Simulation summary

At the r²SCAN level, Cl-doped anatase TiO2 (I41/amd) with 1.56% of the O sites substituted (9.1×10²⁰ cm⁻³) (periodic neutral doping, host r2SCAN lattice, single mirror plane at the site, without spin-orbit coupling) (remark: not checked against measurements; another form is close in energy, and other methods may prefer it) shows a dopant-induced energy shift of the lowest-lying state split from the valence-band edge of -0.095 eV, a spectral weight carried by the lowest component of the split valence band maximum of 21 %, a shift of the second-lowest VBM sublevel (doped − undoped) of -0.026 eV and a spectral weight w of the second-lowest-lying state split from the VB edge of 66 %.
At the LAK on r²SCAN geometries level, Si3Ge (P-4m2) with N on 3.12% of the Ge sites (3.8×10²⁰ cm⁻³) (ordered alloy, periodic array of neutral dopants, at the undoped r2SCAN lattice, site symmetry m, no spin-orbit coupling) (remark: not checked against measurements; another form is close in energy, and other methods may prefer it) shows a doping-induced energy shift of the lowest VBM sublevel, majority spin of -0.039 eV, a spectral weight of the lowest level of the split valence band edge (majority spin) of 58 %, a shift of the second-lowest majority-spin VBM-derived level upon doping of 0.034 eV and a spectral weight of the second-lowest VBM-derived level (majority spin) of 36 %.